Compound, System, Method, Remark, Result
BeTe(110) on top of ZnSiAs2(110), -, r2SCAN+rVV10 with dielectric-dependent hybrid r2SCAN band edges, not checked against measurements, barrier height for holes going from BeTe to ZnSiAs2 -0.22 eV; barrier height for electrons going from ZnSiAs2 to BeTe 0.73 eV
Ta3Be/amorphous HfO2, -, r2SCAN with HSE06 band edges, a learned potential made the glass; doubtful, Schottky barrier height for holes 4.123 eV
monolayer WS2 on Ti2CCl2, -, r2SCAN+rVV10, -, unrelaxed work of separation W_sep 0.298 J/m^2; out-of-plane spacing between the 2D layer and the electrode 3.234 Å; contact work function 4.624 eV; change in E_vac after adding the 2D layer 0.134 eV
GaN–amorphous La0.9Lu0.1O1.5 interface, -, r2SCAN with hybrid band edges, a learned potential made the glass; this method failed a lab check: barrier for electrons, conduction-band offset ΔEc (La0.9Lu0.1O1.5 minus GaN) 1.829 eV
ZnSe(110) on top of GaP(110), -, r2SCAN+rVV10 with HSE06 band edges, -, barrier height for holes going from ZnSe to GaP -0.48 eV
B in place of Ge or Si at the interface of CoSi2(001) on Si0.5Ge0.5(001), 1.62×10¹⁴ per cm², r2SCAN meta-GGA, another sort of site lies lower; the contact is strongly strained; an idealized interface; this method failed its lab check, relative energy when substituting for Si in the first CoSi2 atomic layer (main interface site = 0) 0.00 eV; energy for Si-site substitution in the second CoSi2 atomic layer with respect to the main interfacial site 0.63 eV; relative energy (Co site in bulk-like CoSi2 vs. main interface site) 0.38 eV; relative energy (Si site in bulk-like CoSi2 vs. main interface site) 1.85 eV
GaN–amorphous Zn0.9Hf0.1O1.1 interface, -, dielectric-dependent PBE0, a learned potential made the glass, calculated forbidden gap width of the dielectric 3.379 eV
Ir deposited on InGaP2(001), -, r2SCAN with HSE06 band edges, this method failed a lab check: a barrier's change between two contacts on one III–V crystal; this method failed a lab check: a barrier's change between two nitrides or other such compounds on Si or Ge, Schottky barrier height for electrons 0.78 eV; Schottky barrier height for holes 0.95 eV
V deposited on N-terminated diamond(110), -, r2SCAN with HSE06 band edges, this method failed its lab check, Schottky barrier height for electrons 2.80 eV; Schottky barrier height for holes 2.50 eV
ZrSi2 on H-terminated diamond(110), -, r2SCAN meta-GGA, -, interfacial energy σ 0.66 J/m^2
Ti6Ge5(011)/CsH(111) junction, -, r2SCAN+rVV10, this method failed a lab check: work of separation, work per unit area to separate the interface into two free surfaces 0.60 J/m^2
tetragonal YSi2(001) on an Ag2ZnSnS4(001) substrate, -, r2SCAN+rVV10 with HSE06 band edges, this method failed a lab check: a barrier's change between two metals on one substrate, Schottky barrier height for electrons 0.57 eV; Schottky barrier height for holes 0.75 eV
LaScO3(001)–Al3Sc(111) interface, -, r2SCAN+rVV10, -, vertical distance across the interface 1.64 Å
LaRu2(111)/hexagonal MoS2(0001) junction, -, r2SCAN+rVV10, -, minimum distance across the interface d_min 2.62 Å; interface dipole (ID) -1.85 eV
"Zn0.5625Mg0.4375S0.6875Te0.3125–ZnSe heterointerface, (110) orientation, at the in-plane lattice constant of GaAs", -, HSE06 + SOC, -, barrier height for electrons going from Zn0.5625Mg0.4375S0.6875Te0.3125 to ZnSe -0.185 eV; barrier height for holes going from Zn0.5625Mg0.4375S0.6875Te0.3125 to ZnSe 0.151 eV; calculated band gap of Zn0.5625Mg0.4375S0.6875Te0.3125 2.351 eV; calculated band gap of ZnSe 2.318 eV
TbTe(100) on a La2SiO5(010) substrate, -, r2SCAN+rVV10 with HSE06 band edges, this method failed a lab check: a barrier's change between two metals on one substrate; 4f levels left out, Schottky barrier height for electrons 1.04 eV; Schottky barrier height for holes 5.20 eV